{"compound": "MoAl5", "space_group": "P6_322", "system": "Cd(Mo) defect, 1 of 6 replaced", "method": "BEEF-vdW", "DOS within ~0.4 eV of EF [states/eV per atom]": 0.297}
{"compound": "Ta2Nb10Sn3As", "space_group": "Pmmm", "system": "Mg substituting for Sn (next to 10 Nb and 2 Ta), 1 in 6", "method": "r2SCAN+SOC", "DOS within ~0.4 eV of EF [states/eV per atom]": 0.975}
{"compound": "RuCu3Zn4", "space_group": "P4/mmm", "system": "Al(Zn) defect, 1 of 16 replaced", "method": "r2SCAN", "DOS within ~0.4 eV of EF [states/eV per atom]": 0.359}
{"compound": "SrHgPb", "space_group": "Cmc21", "system": "La substituting for Sr, 1 in 8", "method": "PBEsol", "DOS within ~0.4 eV of EF [states/eV per atom]": 0.329}
{"compound": "Sr3Si5", "space_group": "P31m", "method": "HSE06", "DOS within ~0.4 eV of EF [states/eV per atom]": 0.235}
{"compound": "Ca2AgCu4As3", "space_group": "C222", "system": "Se(As) defect (4-fold site), 1 of 9 replaced", "method": "PBEsol", "DOS within ~0.4 eV of EF [states/eV per atom]": 0.299}
{"compound": "Pt18Ge11As", "space_group": "Amm2", "method": "PBEsol", "DOS within ~0.4 eV of EF [states/eV per atom]": 0.392}
{"compound": "NiCu2Al2", "space_group": "R-3m", "system": "Li substituting for Ni, 1 in 7", "method": "r2SCAN", "DOS within ~0.4 eV of EF [states/eV per atom]": 0.498}
{"compound": "Ba2Au3Cu", "space_group": "Fmmm", "system": "neutral V(Au) defect (site 2 of 2), 36-atom supercell", "method": "HSE06", "DOS within ~0.4 eV of EF [states/eV per atom]": 0.336}
{"compound": "BaPt3", "space_group": "C2/m", "system": "neutral V(Pt) defect (site 3 of 3), 36-atom supercell", "method": "HSE06", "DOS within ~0.4 eV of EF [states/eV per atom]": 0.405}
{"compound": "CoFeNiO4", "space_group": "Imma", "system": "Mn(Ni) defect, 1 of 4 replaced", "method": "PBEsol", "remark": "doubtful", "DOS within ~0.4 eV of EF [states/eV per atom]": 0.493, "near-EF spin polarization [%]": -60.27, "net magnetic moment of the simulation cell (spin only) [μ_B]": 18.98, "largest atomic spin magnetic moment [μ_B]": 3.285}
{"compound": "Cu3AsS4", "space_group": "P-43m", "system": "Se(As) defect, 1 of 4 replaced", "method": "PBEsol", "DOS within ~0.4 eV of EF [states/eV per atom]": 0.420}
{"compound": "Y5Ge3", "space_group": "P6_3/mcm", "system": "Ga(Ge) defect, 1 of 12 replaced", "method": "PBEsol", "DOS within ~0.4 eV of EF [states/eV per atom]": 0.655}
{"compound": "HfTa2Sn", "space_group": "P2_1/m", "method": "BLYP", "DOS within ~0.4 eV of EF [states/eV per atom]": 0.770}
{"compound": "Mg8LaZn4", "space_group": "I4/mmm", "system": "neutral H(i) defect, 52-atom supercell", "method": "r2SCAN+SOC", "remark": "doubtful", "DOS within ~0.4 eV of EF [states/eV per atom]": 0.299}
{"compound": "fcc elemental iron", "method": "HSE06", "DOS within ~0.4 eV of EF [states/eV per atom]": 0.567, "near-EF spin polarization [%]": -62.20, "largest atomic spin magnetic moment [μ_B]": 3.193, "lab value": "ordered moment 0.7 μB (γ, for Fe, neutron diffraction)"}
{"compound": "Au6CuIn3", "space_group": "R-3", "system": "Ga(Au) defect (next to 5 Au, 1 Cu and 5 In), 1 of 24 replaced", "method": "vdW-DF-cx", "DOS within ~0.4 eV of EF [states/eV per atom]": 0.307}
{"compound": "ordered Hf0.5Ti0.5S0.5SeTe0.5", "space_group": "Pm", "method": "MN15-L", "DOS within ~0.4 eV of EF [states/eV per atom]": 0.200}
{"compound": "Ir3RhAl4", "space_group": "I4/mmm", "system": "Pb(Al) defect, 1 of 16 replaced", "method": "SG4", "DOS within ~0.4 eV of EF [states/eV per atom]": 0.261}
{"compound": "MgSc2In", "space_group": "Cmcm", "method": "r2SCAN", "DOS within ~0.4 eV of EF [states/eV per atom]": 0.722}
{"compound": "Hf3Ge2", "space_group": "P4/mbm", "system": "Ni(Hf) defect (4-fold site), 1 of 18 replaced", "method": "r2SCAN", "DOS within ~0.4 eV of EF [states/eV per atom]": 0.597}
{"compound": "NbAuAl2", "space_group": "P4/mmm", "system": "neutral Al(Nb) defect, 32-atom supercell", "method": "r2SCAN", "DOS within ~0.4 eV of EF [states/eV per atom]": 0.390}
{"compound": "Mo3VS3Te5", "space_group": "P1", "method": "rVV10", "remark": "doubtful: it relaxed to a cell whose proportions differ from the given one's by over 8%", "DOS within ~0.4 eV of EF [states/eV per atom]": 0.364}
{"compound": "Sc5Ir6Sn", "space_group": "C2/m", "system": "neutral B(i) defect, 24-atom supercell", "method": "PBEsol", "DOS within ~0.4 eV of EF [states/eV per atom]": 0.357}